Within DD-RSH-CAM, a Cr atom occupying an Al lattice site in Al8SbAs7 (F-43m, cubic) (site 16e of an ordered alloy, neighbours 3×As and 1×Sb, ⟨d⟩ = 2.49 Å) (remark: this charge state isn't settled) is found to have a d_min(Cr–As), q = +1 of 2.49 Å, an off-center displacement of Cr (charge state +1) of 0.17 Å, a d_min(Cr–As), q = 0 of 2.50 Å, an off-center displacement of Cr (charge state 0) of 0.20 Å, a d_min(Cr–As), q = -1 of 2.53 Å and an off-center displacement of Cr (charge state -1) of 0.19 Å.

Cr on Ga's site in Ga7AlAs8 (F-43m) (an ordered alloy, on the 4a site with 4 As neighbours at a mean 2.46 Å) was studied in DD-RSH-CAM (remark: this charge state isn't settled), where its d_min(Cr–As), q = +1 equals 2.48 Å, its off-center displacement of Cr (charge state +1) equals 0.11 Å, its d_min(Cr–As), q = 0 equals 2.47 Å, its off-center displacement of Cr (charge state 0) equals 0.04 Å, its d_min(Cr–As), q = -1 equals 2.49 Å and its off-center displacement of Cr (charge state -1) equals 0.04 Å.